tetragonal ZnPtPd2 [P4/mmm, #123] by r2SCAN meta-GGA => interband ε2 (3 eV) 11, interband ε2 (5 eV) 5.4
hexagonal Zn2Pd6P [P-62m, #189] by r2SCAN meta-GGA => interband ε2 (0.5 eV) 100, interband ε2 (0.75 eV) 69, interband ε2 (1 eV) 31, interband ε2 (1.25 eV) 21, interband ε2 (1.5 eV) 15, interband ε2 (2 eV) 13
orthorhombic YPTe [Pnma, #62] by r2SCAN meta-GGA => interband ε2 (3 eV) 15, interband ε2 (5 eV) 12
BaRh2Zn2 [I4/mmm] by r2SCAN meta-GGA => interband ε2 (3 eV) 11, interband ε2 (5 eV) 5.5
La4Mg [I4/m] by r2SCAN meta-GGA => interband ε2 (0.5 eV) 110, interband ε2 (0.75 eV) 82, interband ε2 (1 eV) 55, interband ε2 (1.25 eV) 43, interband ε2 (1.5 eV) 34, interband ε2 (2 eV) 19
orthorhombic AlAu5Cu2 [Pbam, #55] by r2SCAN meta-GGA => interband ε2 (0.5 eV) 139, interband ε2 (0.75 eV) 45, interband ε2 (1 eV) 21, interband ε2 (1.25 eV) 13, interband ε2 (1.5 eV) 8.2, interband ε2 (2 eV) 6.4
tetragonal Ir4Sr2Ge3As [P-4m2, #115] by r2SCAN meta-GGA => interband ε2 (0.5 eV) 71, interband ε2 (0.75 eV) 34, interband ε2 (1 eV) 32, interband ε2 (1.25 eV) 28, interband ε2 (1.5 eV) 29, interband ε2 (2 eV) 15
Y2P [R-3m] by r2SCAN+rVV10 => interband ε2 (0.5 eV) 9.0, interband ε2 (0.75 eV) 19, interband ε2 (1 eV) 21, interband ε2 (1.25 eV) 19, interband ε2 (1.5 eV) 16, interband ε2 (2 eV) 5.4
Mg5Rh [C2/m] by r2SCAN meta-GGA => interband ε2 (0.5 eV) 71, interband ε2 (0.75 eV) 54, interband ε2 (1 eV) 38, interband ε2 (1.25 eV) 31, interband ε2 (1.5 eV) 23, interband ε2 (2 eV) 19
tetragonal Zn6Au2La [P4/mmm, #123] by r2SCAN meta-GGA => interband ε2 (3 eV) 12, interband ε2 (5 eV) 3.6
monoclinic Pt2Ca2Si [C2/c, #15] by r2SCAN meta-GGA => interband ε2 (0.5 eV) 32, interband ε2 (0.75 eV) 25, interband ε2 (1 eV) 17, interband ε2 (1.25 eV) 15, interband ε2 (1.5 eV) 13, interband ε2 (2 eV) 13
tetragonal InNb3 [P4/mmm, #123] by r2SCAN meta-GGA => interband ε2 (3 eV) 21, interband ε2 (5 eV) 8.2